- (111) surface of TiN with a full NH overlayer where the next nitrogen layer would lie, C atom (bonded to H, O and 2 C) of intact adsorbed AlMe2(OiPr), θ = 1.08 nm⁻²: RPBE ΔSCF on r2SCAN+rVV10 geometries (remark: its lab check passed, but had no case like this; an idealized termination; the hole is probably overscreened in this small cell) BE(C 1s) relative to the Fermi edge with single-line experimental calibration 287.05 eV
- clean (100) surface of germanium with p(2×2) ordering of buckled dimers, C atom (bonded to H and 2 C; one of 2 alike) of intact adsorbed thiophene, θ = 0.78 nm⁻²: HSE06 ΔSCF on r2SCAN+rVV10 geometries (remark: its lab check passed, but had no case like this; less sure, as electrons probably drifted into a level that the hole pulls down) C 1s BE (vs. E_vac of the adsorbate-free surface, one-point calibration to experiment) 288.98 eV
- hydroxylated monoclinic ZrO2(-111), with 4.5 bridging OH per nm², C atom (bonded to H, 2 C and Zr; one of 2 alike) of intact adsorbed ZrCp(NMe2)3, coverage 0.75 per nm²: r2SCAN ΔSCF on r2SCAN+rVV10 geometries (remark: its lab check passed, but had no case like this; partly dissociated, with a bond stretched by over 18%; a bond of the surface opens) C 1s BE (vs. E_vac of the adsorbate-free surface, one-point calibration to experiment) 288.28 eV
- fluorinated w-ZnO(10-10), 11.9 F nm⁻², C atom (bonded to 3 H and Si; one of 3 alike) of intact adsorbed SiMe3(NMe2), θ = 0.75 nm⁻²: r2SCAN ΔSCF on r2SCAN+rVV10 geometries (remark: its lab check passed, but had no case like this; the surface is metastable, as it has a lower form; a bond of the surface opens) C 1s BE (vs. E_vac of the adsorbate-free surface, one-point calibration to experiment) 290.69 eV
- fluorinated monoclinic HfO2(-111), with 18.3 F per nm², C atom (bonded to O and 2 C) of intact adsorbed acetone, coverage 0.76 per nm²: r2SCAN ΔSCF on r2SCAN+rVV10 geometries (remark: its lab check passed, but had no case like this; the surface is metastable, as it has a lower form; a bond of the surface opens; less sure, as electrons probably drifted into a level that the hole pulls down) C 1s BE (vs. E_vac of the adsorbate-free surface, one-point calibration to experiment) 295.08 eV
- amorphous SiO2 with 2.1 OSiMe3 and 2.1 OH per nm², C atom (in C2H4O; bonded to 3 H and C) of reacted MeCHO (turned into C3H7O (with CH3 from the slab, on Si)), coverage 0.69 per nm²: PBEsol ΔSCF on r2SCAN+rVV10 geometries (remark: its lab check passed, but had no case like this; one small patch, and a learned potential made the glass; the surface is metastable, as it has a lower form; other products may be lower) C 1s BE (vs. E_vac of the adsorbate-free surface, one-point calibration to experiment) 289.74 eV
- hydroxyl-covered (0001) face of alpha-Al2O3 bearing 15.3 bridged OH groups per square nanometre, C atom (bonded to 3 H and C; one of 6 alike) of intact adsorbed Al(OiPr)3, θ = 0.73 nm⁻²: HSE06 ΔSCF on r2SCAN+rVV10 geometries (remark: its lab check passed, but had no case like this) C 1s BE (vs. E_vac of the adsorbate-free surface, one-point calibration to experiment) 289.23 eV
- Br–Si(100)(2×1) with one Si–Br bond per dimer atom, C atom (in CH3; bonded to 3 H, and to Si of the surface) of reacted GaMe3 (split into C2H6BrGa (with Br from the slab, with no bond to the surface) and CH3 (on Si)), θ = 0.85 nm⁻²: r2SCAN ΔSCF on r2SCAN+rVV10 geometries (remark: its lab check passed, but had no case like this; other products may be lower) C 1s BE (vs. E_vac of the adsorbate-free surface, one-point calibration to experiment) 288.97 eV
- clean Cu(100), C atom (bonded to 2 O and C) of intact adsorbed acetic acid, θ = 0.99 nm⁻²: r2SCAN ΔSCF on r2SCAN+rVV10 geometries BE(C 1s) relative to the Fermi edge with single-line experimental calibration 287.85 eV
- bare β-Si3N4 (0001) surface, C atom (in C6H18N3Si; bonded to 3 H and N; C-N 1.50 Å; one of 4 alike) of reacted SiH(NMe2)3 (split into C6H18N3Si (on N and Si) and H (on N)), θ = 0.67 nm⁻²: HSE06 ΔSCF on r2SCAN+rVV10 geometries (remark: its lab check passed, but had no case like this; the surface is metastable, as it has a lower form; other products may be lower) C 1s BE (vs. E_vac of the adsorbate-free surface, one-point calibration to experiment) 291.26 eV
- amorphous Ta2O5 surface at a coverage of 4.7 OH per nm², C atom (bonded to 2 C and N) of intact adsorbed aniline, θ = 0.79 nm⁻²: PBEsol ΔSCF on r2SCAN+rVV10 geometries (remark: its lab check passed, but had no case like this; one small patch, and a learned potential made the glass; the surface is metastable, as it has a lower form) C 1s BE (vs. E_vac of the adsorbate-free surface, one-point calibration to experiment) 290.72 eV
- bare bixbyite In2O3(111), C atom (bonded to 2 O and C, and to O of the surface) of intact adsorbed acetic acid, coverage 0.56 per nm²: HSE06 ΔSCF on r2SCAN+rVV10 geometries (remark: at best metastable, as a reacted form is lower) C 1s BE (vs. E_vac of the adsorbate-free surface, one-point calibration to experiment) 293.32 eV
- GaN(0001) with H2O adsorbed on a quarter of the first-layer Ga atoms and OH on all the others, C atom (in C3H9Si; bonded to 3 H and Si; one of 3 alike) of reacted SiMe3Cl (split into C3H10OSi (with OH from the slab, with no bond to the surface) and Cl (on Ga)), θ = 0.95 nm⁻²: r2SCAN ΔSCF on r2SCAN+rVV10 geometries (remark: its lab check passed, but had no case like this; the slab has an unscreened polarization field; the surface is metastable, as it has a lower form; the slab's own field lowers the top's lines by roughly 0.2 eV against the substrate's; other products may be lower) C 1s BE (vs. E_vac of the adsorbate-free surface, one-point calibration to experiment) 289.17 eV
- clean Ir(111), C atom (in C2CoNO3; bonded to O and Co, and to Ir of the surface) of reacted Co(CO)3(NO) (split into C2CoNO3 (on Ir) and CO (on Ir)), θ = 0.98 nm⁻²: PBEsol ΔSCF on r2SCAN+rVV10 geometries (remark: its lab check passed, but had no case like this; other products may be lower) BE(C 1s) relative to the Fermi edge with single-line experimental calibration 285.66 eV
- pristine hexagonal La2O3(0001), C atom (bonded to O and Mo; one of 4 alike) of intact adsorbed Mo(CO)6, θ = 0.83 nm⁻²: HSE06 ΔSCF on r2SCAN+rVV10 geometries (remark: its lab check passed, but had no case like this; a bond of the surface opens; a little less sure, as it converged slowly) C 1s BE (vs. E_vac of the adsorbate-free surface, one-point calibration to experiment) 291.54 eV